Simulation summary

We ran r²SCAN ΔSCF on r²SCAN+rVV10 geometries on a surface Ge atom (bonded to 3 Ge, and to N of the adsorbate; 0.5 Å below the adsorbate-free surface's top heavy atom; one of 3 alike) beside the adsorbed product of the step Sn(NMe2)4 → Sn(NMe2)3* + NMe2* on bare Ge(100), with buckled dimers (p(2×2)) (coverage 0.78 per nm²) (remark: its lab check passed, but had no case like this; a 3p hole stands in for the 3d one; the product may have lower forms) and found that its Ge 3d5/2 binding energy (referenced to the vacuum level of the adsorbate-free surface, calibrated to one measured line) is 34.16 eV, its Ge 3d5/2 chemical shift referenced to the substrate's own Ge 3d5/2 line is 0.36 eV, its Ge 3d5/2 core-level shift excluding final-state screening, relative to the same line of the substrate is 0.24 eV and its screening component of the substrate-referenced germanium 3d5/2 binding-energy shift is 0.12 eV.